- In3GaAsSb3(11-20) surface in R3m, No. 160, 11.2-Å-thick slab: DFT-HSE06 ionization energy 4.94 eV
- Zr3GeO8 in I-42m, No. 121, Ge-site P (P_Ge), sublattice concentration 1/4: DFT-HSE06 (remark: doubtful: it includes the strain energy of another functional's geometry) substitution energy E_sub 0.73 eV
- Ta8Sn in I4/mmm, (100) surface, 4.9 Å film: DFT-PBEsol E_vac − EF 3.74 eV
- K3Cu2F7 in I4/mmm, neutral K vacancy (12-fold site), 24-atom cell: DFT-HSE06 density of states within about 0.4 eV of the Fermi energy 0.047 states/eV per atom, spin polarization ratio near the Fermi energy -99.98 %, M_tot per cell 5 μ_B, maximum spin magnetic moment on a single atom 0.982 μ_B